DFT results

Q: What does r2SCAN meta-GGA give for orthorhombic tin dioxide (SnO2) (No. 43)?
A: The net magnetic moment is 0.00 μB per atom.

Q: What does rev-vdW-DF2 give for Cs3ReO4 (I-42m)?
A: The net magnetic moment is 0.00 μB per atom.

Q: What does r2SCAN+rVV10 give for monoclinic Sr2Cu2ZrSe5 (No. 12)?
A: The net magnetic moment is 0.00 μB per atom.

Task: estimate the r2SCAN meta-GGA result for monoclinic Y5NiS4 (No. 12).
Answer: net magnetic moment 0.00 μB per atom

Task: estimate the HSEsol result for tetragonal AgHg2AlTe4 (No. 121).
Answer: net magnetic moment 0.00 μB per atom

Task: estimate the r2SCAN meta-GGA result for monoclinic Ca2LaSbO6 (No. 14).
Answer: net magnetic moment 0.00 μB per atom

Task: estimate the r2SCAN meta-GGA result for Sr3Hf2O7 (Cmc21).
Answer: net magnetic moment 0.00 μB per atom

Q: What does r2SCAN+rVV10 give for monoclinic Bi3SeS3 (No. 11)?
A: The net magnetic moment is 0.00 μB per atom.